Q: What does optB88-vdW//rev-vdW-DF2 give for HCN(ads) → CH(ads) + N(ads) on Ru(0001) at a F precoverage of 7.9 nm⁻² (simulation cell of 1.02 nm² in the surface plane) (remark: the same calculation in rev-vdW-DF2 missed its lab check on clean surfaces' barriers; the layer rearranges into a higher form than its reference, and a lower one may exist; the barrier may be too low, as DFT didn't follow the whole path; any barrier to entering the layer is left out)?
A: The transition-state level on the energy profile, with the gas-phase reactant as zero is -0.25 eV.

Task: estimate the r²SCAN+rVV10//rev-vdW-DF2 result for the reaction MoCl5* → MoCl4* + Cl* on Mo(110) precovered with 5.3 H per nm² (1.12 nm² cell) (remark: the same calculation in rev-vdW-DF2 missed its lab check on clean surfaces' barriers; further bonds break past the saddle).
Answer: transition-state level on the energy profile, with the gas-phase reactant as zero -6.91 eV

Q: What does RPBE//rev-vdW-DF2 give for the reaction Rh(EtCp)(chd)* → Rh(cyclo[CH2CHCHCHCHCH])(EtCp)* + H* on Rh(111) (chd: 1,3-cyclohexadiene)?
A: The transition-state level on the energy profile, with the gas-phase reactant as zero is 1.16 eV.

Task: estimate the RPBE//rev-vdW-DF2 result for the reaction Ir(acac)3* → Ir(acac)2* + acac* on Ir(111) precovered with 1.9 acac per nm² (1.61 nm² cell, acac: acetylacetonate) (remark: the barrier may be too high, as the path starts above the reactants' lowest state; DFT didn't follow the whole path).
Answer: transition-state level on the energy profile, with the gas-phase reactant as zero 6.37 eV

Q: What does RPBE//rev-vdW-DF2 give for PtCl2(CO)2* decomposition to PtCl2(CO)* + CO* on an Si-terminated PtSi(011) slab with axes labelled so that b < a < c (remark: it probably has a faster way to split; only an estimate, as no saddle converged; the top lies below the separated reactants or products)?
A: The transition-state level on the energy profile, with the gas-phase reactant as zero is -0.28 eV.

Q: What does RPBE//rev-vdW-DF2 give for MoO2Cl2* dissociation into MoO2Cl* and Cl* on the Si-terminated (112) surface of tetragonal MoSi2 with 12.1 preadsorbed O atoms per nm² (simulation cell of 1.24 nm² in the surface plane) (remark: the layer has a lower arrangement that the search missed; the saddle has no imaginary mode on a rigid slab; the surface itself rearranges; the layer rearranges into a higher form than its reference, and a lower one may exist; may include a further rebuilding of the surface; DFT didn't follow the whole path)?
A: The transition-state level on the energy profile, with the gas-phase reactant as zero is 2.74 eV.

Q: What does RPBE//rev-vdW-DF2 give for the elementary step SiHCl3* → SiHCl2* + Cl* at the Ni/Si-terminated (111) surface of NiSi (remark: a lower path, on which other bonds change too, may exist)?
A: The transition-state level on the energy profile, with the gas-phase reactant as zero is 1.11 eV.

Task: estimate the r²SCAN+rVV10//rev-vdW-DF2 result for the elementary step SiCl2I2* → SiCl2I* + I* at the Co/Si-terminated (100) surface of CoSi (remark: the same calculation in rev-vdW-DF2 missed its lab check; the slab's lower magnetic state isn't used).
Answer: transition-state level on the energy profile, with the gas-phase reactant as zero -1.38 eV

Q: What does RPBE//rev-vdW-DF2 give for the reaction CO2* → CO* + O* on Al/Ni-terminated NiAl(110) precovered with 4.3 CO per nm² (simulation cell of 0.94 nm² in the surface plane) (remark: any barrier to entering the layer is left out; the saddle is mainly another motion than the bond's breaking)?
A: The transition-state level on the energy profile, with the gas-phase reactant as zero is 0.62 eV.

Task: estimate the optB88-vdW//rev-vdW-DF2 result for the elementary step Si3H8* → SiH3SiHSiH3* + H* over the silicon-terminated (021) facet of C49-phase TiSi2 (axis convention a < c < b) (remark: the same calculation in rev-vdW-DF2 missed its lab check; further bonds break past the saddle).
Answer: transition-state level on the energy profile, with the gas-phase reactant as zero -0.82 eV

Task: estimate the RPBE//rev-vdW-DF2 result for SiH2I2_ads → SiH2I_ads + I_ads on silicon-terminated NbSi2(10-12) (remark: it probably has a faster way to split).
Answer: transition-state level on the energy profile, with the gas-phase reactant as zero -0.30 eV

Q: What does RPBE//rev-vdW-DF2 give for the reaction cyclo[CH2CH2CH2CH2CHCH]* → cyclo[CH2CH2CH2CHCHCH]* + H* on Al-terminated γ-TiAl(110)?
A: The transition-state level on the energy profile, with the gas-phase reactant as zero is 1.59 eV.